Calculated properties

CaBe2Ge2-type SmNi2As2 was studied in r2SCAN meta-GGA, where its plasma energy equals 4.0 eV, its root mean square Fermi speed equals 0.55 ×10⁶ m/s, its coupling weighted logarithmic mean phonon energy equals 11 meV, its coupling weighted root mean square phonon energy equals 14 meV, its lambda times mean square phonon energy equals 93 meV² and its phonon energy below which half of lambda lies equals 9.6 meV.
HfCo2Si2 in I4/mmm, tetragonal was studied in r2SCAN meta-GGA, where its plasma energy equals 4.5 eV, its root mean square Fermi speed equals 0.51 ×10⁶ m/s, its states of both spins at Fermi level equals 0.40 per eV per atom, its electron phonon coupling lambda equals 0.22, its transport electron phonon coupling equals 0.24 and its phonon energy below which half of the transport coupling lies equals 19 meV.
Within PBEsol with spin–orbit coupling, Hf2TiN in Immm, orthorhombic is found to have a plasma energy of 3.7 eV, a root mean square Fermi speed of 0.38 ×10⁶ m/s, a states of both spins at Fermi level of 0.55 per eV per atom, an electron phonon coupling lambda of 0.34, a transport electron phonon coupling of 0.36 and a phonon energy below which half of the transport coupling lies of 17 meV.
PtAg7 in Fm-3m, cubic was studied in PBEsol with spin–orbit coupling, where its plasma energy equals 6.0 eV, its root mean square Fermi speed equals 1.00 ×10⁶ m/s, its coupling weighted logarithmic mean phonon energy equals 12 meV, its coupling weighted root mean square phonon energy equals 14 meV, its lambda times mean square phonon energy equals 19 meV² and its phonon energy below which half of lambda lies equals 13 meV.
Within r2SCAN meta-GGA, YbZn2Sb2 in P-3m1 is found to have a plasma energy (a) of 1.9 eV and a plasma energy (c) of 1.1 eV.
Within PBEsol with spin–orbit coupling, CaBi in P63/mmc, hexagonal is found to have a plasma energy of 4.3 eV, a root mean square Fermi speed of 0.96 ×10⁶ m/s, a states of both spins at Fermi level of 0.25 per eV per atom, an electron phonon coupling lambda of 0.24, a transport electron phonon coupling of 0.30 and a phonon energy below which half of the transport coupling lies of 9.7 meV.
La2Rh2Au in Cmmm, orthorhombic was studied in PBEsol with spin–orbit coupling, where its plasma energy equals 3.4 eV, its root mean square Fermi speed equals 0.36 ×10⁶ m/s, its coupling weighted logarithmic mean phonon energy equals 8.5 meV, its coupling weighted root mean square phonon energy equals 10 meV, its lambda times mean square phonon energy equals 83 meV² and its phonon energy below which half of lambda lies equals 8.9 meV.
ThRh2 in P63/mmc, hexagonal was studied in r2SCAN meta-GGA, where its plasma energy (a) equals 2.7 eV and its plasma energy (c) equals 1.9 eV.
Within r2SCAN meta-GGA, fluorite-type PtGa2 is found to have a plasma energy of 8.5 eV, a root mean square Fermi speed of 1.16 ×10⁶ m/s, a states of both spins at Fermi level of 0.36 per eV per atom, an electron phonon coupling lambda of 0.69, a transport electron phonon coupling of 0.66 and a phonon energy below which half of the transport coupling lies of 7.5 meV.
Within PBEsol with spin–orbit coupling, Mg4RhPtSi2 in P-6m2, hexagonal is found to have a plasma energy (a) of 5.8 eV and a plasma energy (c) of 0.97 eV.
Within r2SCAN meta-GGA, silver subfluoride (Ag2F) in P-3m1 is found to have a plasma energy of 4.8 eV, a root mean square Fermi speed of 1.08 ×10⁶ m/s, a states of both spins at Fermi level of 0.11 per eV per atom, an electron phonon coupling lambda of 0.30, a transport electron phonon coupling of 0.30 and a phonon energy below which half of the transport coupling lies of 11 meV.
Within r2SCAN meta-GGA, Hf6CoBi2 in P-62m, hexagonal is found to have a plasma energy of 3.3 eV, a root mean square Fermi speed of 0.40 ×10⁶ m/s, a states of both spins at Fermi level of 0.54 per eV per atom, an electron phonon coupling lambda of 0.56, a transport electron phonon coupling of 0.76 and a phonon energy below which half of the transport coupling lies of 7.6 meV.
Within r2SCAN meta-GGA, Cu3Si in Pmmn is found to have a plasma energy of 7.2 eV, a root mean square Fermi speed of 0.96 ×10⁶ m/s, a states of both spins at Fermi level of 0.25 per eV per atom, an electron phonon coupling lambda of 0.26, a transport electron phonon coupling of 0.29 and a phonon energy below which half of the transport coupling lies of 18 meV.
Within r2SCAN meta-GGA, Ti2AlC in R-3m, rhombohedral is found to have a plasma energy of 3.7 eV, a root mean square Fermi speed of 0.50 ×10⁶ m/s, a states of both spins at Fermi level of 0.30 per eV per atom, an electron phonon coupling lambda of 0.19, a transport electron phonon coupling of 0.21 and a phonon energy below which half of the transport coupling lies of 32 meV.
YbIn2 in P63/mmc, hexagonal was studied in r2SCAN meta-GGA, where its plasma energy (a) equals 2.7 eV and its plasma energy (c) equals 1.7 eV.
PdPt2Zn3 in P4/mmm was studied in PBEsol with spin–orbit coupling, where its plasma energy equals 6.9 eV, its root mean square Fermi speed equals 1.07 ×10⁶ m/s, its states of both spins at Fermi level equals 0.22 per eV per atom, its electron phonon coupling lambda equals 0.16, its transport electron phonon coupling equals 0.16 and its phonon energy below which half of the transport coupling lies equals 12 meV.